DFT (r2SCAN) run on intermetallic Pd2Pt8Ga (No. 12) finished: states at the Fermi level per eV per atom of its element (Pd 4d) = 1.04, states at the Fermi level per eV per atom of its element (Pt 5d) = 1.12, states at the Fermi level per eV per atom of its element (Ga 4s) = 0.060, states at the Fermi level per eV per atom of its element (Ga 4p) = 0.12
DFT (r2SCAN) run on Ba2Pd4AuGa3 (P-4m2) finished: field gradient Vzz (Ba) = 0.40 ×10²¹ V/m², field gradient's asymmetry (Ba) = 0.61, quadrupole coupling size (Ba) = 2.28 MHz, highest NQR line (Ba) = 1.21 MHz